First-principles data

DFT (r2SCAN) run on Ga3CaBa (Cmcm) finished: average QTAIM atomic volume of Ba = 28.5 Å3, average QTAIM atomic volume of Ca = 17.5 Å3, average QTAIM atomic volume of Ga = 31.5 Å3
r²SCAN+rVV10 run on AuGe5Te4 (Cm) finished: average QTAIM atomic volume of Au = 26.4 Å3, average QTAIM atomic volume of Ge = 19.7 Å3, average QTAIM atomic volume of Te = 31.1 Å3
DFT (r2SCAN) run on Fe2Nb2Y (I4/mmm) finished: average QTAIM atomic volume of Y = 15.7 Å3, average QTAIM atomic volume of Nb = 17.9 Å3, average QTAIM atomic volume of Fe = 19.5 Å3
r²SCAN+rVV10 run on C24H22CuN4O8 (P-1) finished: average QTAIM atomic volume of N = 13.2 Å3, average QTAIM atomic volume of H = 5.6 Å3, average QTAIM atomic volume of Cu = 12.5 Å3, average QTAIM atomic volume of C = 9.5 Å3, average QTAIM atomic volume of O = 17.0 Å3
DFT (r2SCAN) run on AlPtRuMn (F-43m) finished: average QTAIM atomic volume of Mn = 9.7 Å3, average QTAIM atomic volume of Ru = 18.7 Å3, average QTAIM atomic volume of Pt = 22.0 Å3, average QTAIM atomic volume of Al = 5.2 Å3
DFT (r2SCAN) run on NiLa2B10 (Pbam) finished: average QTAIM atomic volume of La = 18.6 Å3, average QTAIM atomic volume of Ni = 11.3 Å3, average QTAIM atomic volume of B = 8.7 Å3
DFT (r2SCAN) run on Ba4Bi3O11 (Amm2) finished: average QTAIM atomic volume of Ba = 25.4 Å3, average QTAIM atomic volume of Bi = 14.0 Å3, average QTAIM atomic volume of O = 16.4 Å3
r²SCAN+U run on Fr3MnF6 (I4/mmm) finished: average QTAIM atomic volume of Fr = 39.4 Å3, average QTAIM atomic volume of Mn = 7.5 Å3, average QTAIM atomic volume of F = 16.3 Å3
DFT (r2SCAN) run on YNi3Zn2 (Cmmm) finished: average QTAIM atomic volume of Y = 15.0 Å3, average QTAIM atomic volume of Ni = 14.2 Å3, average QTAIM atomic volume of Zn = 14.2 Å3
DFT (r2SCAN) run on Ru3Co (P63/mmc) finished: average QTAIM atomic volume of Co = 10.1 Å3, average QTAIM atomic volume of Ru = 13.7 Å3
DFT (r2SCAN) run on Al2RhSc3 (P4/mmm) finished: average QTAIM atomic volume of Sc = 11.6 Å3, average QTAIM atomic volume of Rh = 25.4 Å3, average QTAIM atomic volume of Al = 24.9 Å3
r²SCAN+rVV10 run on La4SiSe2S (P2/m) finished: average QTAIM atomic volume of La = 23.4 Å3, average QTAIM atomic volume of Si = 34.7 Å3, average QTAIM atomic volume of Se = 33.5 Å3, average QTAIM atomic volume of S = 29.6 Å3